First-principles data

Within PET-MAD-S 1.6 (machine-learned potential), AlBInSb3 [#44] is found to have a ΔHf of 0.13 eV/atom. The (100) surface of AgCu6 [Immm] (5.3 Å film) was studied in HISS, where its calculated band gap equals 0.00 eV. W_Ni (q = 0) (site 2 of 2) in Ni2PtW [#119] (36-atom host supercell, chemical potentials taken from the elemental phases) was studied in DFT (PBEsol), where its formation energy equals 1.39 eV. Within DFT-LDA, the (100) surface of Cs2ZnSnTe4 [I-42m] (4.5 Å film) (remark: doubtful: it includes the strain energy of another functional's geometry) is found to have a specific surface energy of 0.24 J m⁻². Within r2SCAN meta-GGA, Al_Ni (q = 0) (next to 6 Al and 3 Hf) in Al4HfNi2Y [#38] (32 atoms/cell) is found to have a mean outward relaxation of the nearest neighbours around the defect of 0.108 Å and a maximum atomic displacement in the host lattice of 0.187 Å. A (10-11) film of LaZn2As2 (about 10 Å thick (on the ordered crystal's own axes), with Li for the outermost Zn) was studied in DFT (PBEsol), where its DOS within ~0.2 eV of EF equals 0.210 states/eV per atom. Within r²SCAN+SOC, AlInSi2Sr3(010) [#44] (thickness t = 11.9 Å) is found to have a work function of 3.36 eV. Within HSE06 hybrid DFT, the (10-10) surface of NbMoSi [P-62m] (17.9 Å film) (remark: doubtful: it includes the strain energy of another functional's geometry) is found to have a specific surface energy of 2.98 J m⁻². Within HISS, GaInSnTe3 [#42] is found to have a DOS within ~0.4 eV of EF of 0.342 states/eV per atom. P_O (site 1 of 3) in a sheet of arsenic dioxide (site fraction 1/16) was studied in HSEsol, where its calculated energy gap between occupied and unoccupied states equals 2.217 eV, its net μ_spin per cell equals 1 μB and its maximum spin magnetic moment on a single atom equals 0.383 μB. A free-standing 2D crystal of ordered GeSe0.5Te0.5 [#26] (number of layers: 3) was studied in DFT-LDA (remark: doubtful: the cells may differ in a second way, such as a distortion that only some of them made, so their differences needn't come from the stated change), where its E_vac − E_CBM equals 3.85 eV. Bi_S in ordered Rb1.5K0.5S [#115] (site fraction 1/8) was studied in r²SCAN+D4, where its calculated largest energy gap near the Fermi level equals 0.836 eV and its calculated energy gap between occupied and unoccupied states equals 0.429 eV. Within MACE-MPA-0 (machine-learned potential), HfRuTi [#63] is found to have an aggregate shear-wave velocity VS of 2.248 km s⁻¹ and a θD from the mean sound velocity of 292.9 K. Within HSE06 hybrid DFT, Cd substituting for Hf in HfNi2Si2 [I4/mmm] (1 in 5) is found to have a DOS within ~0.4 eV of EF of 0.343 states/eV per atom. InNi3 [#139] was studied in DFT (PBEsol), where its lowest zone-center optical phonon frequency (negative if imaginary) equals 150.9 cm⁻¹. HfW2TiO8 [Imm2] was studied in DFT (PBEsol), where its cell volume per atom equals 11.3 Å^3/atom. The (110) surface of Ti4TaRu3Al2 [P4mm] (4.3 Å film) was studied in HSE06 hybrid DFT, where its calculated band gap equals 0.00 eV. Within PET-OMat-S+D3(BJ) (machine-learned potential), a free-standing 2D crystal of ordered InSe0.5S0.5 [#186] (1-layer slab) is found to have a ΔHf of -0.48 eV/atom. Cd2Zn25 [#1] (dopant pair: middle) was studied in r²SCAN+D3(BJ)+SOC (remark: doubtful: it includes the strain energy of another functional's geometry), where its binding energy Eb of the defect pair (negative for attraction) equals -0.104 eV. Cs2O6PdTe(11-20) [#164] (thickness t = 9.6 Å) was studied in DFT (PBEsol), where its specific surface energy equals 0.25 J m⁻². InPtTh(10-10) [#189] (thickness t = 19.5 Å) was studied in DFT (PBEsol), where its work function equals 3.27 eV. Within MVS, the (100) surface of RbAuSeS2 [C2/c] (12.1 Å film) (remark: doubtful: the cells may differ in a second way, such as a distortion that only some of them made, so their differences needn't come from the stated change) is found to have an E_vac − E_CBM of 3.11 eV. In4ScY3(110) [#123] (thickness t = 10.3 Å) was studied in HSE12s, where its work function equals 3.64 eV. A neutral O interstitial in Mn5PtNi6 [Pmmm] (24-atom cell) was studied in HISS (remark: doubtful: the result may have an error that comes from the set-up or the analysis), where its maximum spin magnetic moment on a single atom equals 4.026 μB.